DFT results

crystal & system & functional & remark & ¹¹⁵In Fermi contact hyperfine coupling [MHz] & ¹¹⁵In HFCC (smallest-magnitude principal component) [MHz] & principal ¹¹⁵In hyperfine coupling constant of intermediate magnitude [MHz] & ¹¹⁵In HFCC (largest-magnitude principal component) [MHz] \\
\hline
amorphous InGaZnO$_{4}$ quenched at 270 K/ps & In atom (neighbours O at 2.03, 2.11, 2.14, 2.20 and 2.22 Å; nearest metal In at 3.19 Å; 4.32 Å from the defect) at an O vacancy holding one H (charge 0; as H on metal; the missing O was bonded to 1 In, 1 Ga and 1 Zn; nearest metals Zn at 1.7 Å, In at 2.1 Å, Ga at 2.5 Å, Zn at 3.2 Å and Zn at 3.5 Å) & HSE06 on r2SCAN geometries & not checked against measurements; a learned potential made the glass; this method's Ga and In couplings were 30 to 70% too small in two measured radicals; the isotropic part lacks core polarization; this form is never the stable one in HSE06 & 51.4 & 49.8 & 50.1 & 54.4 \\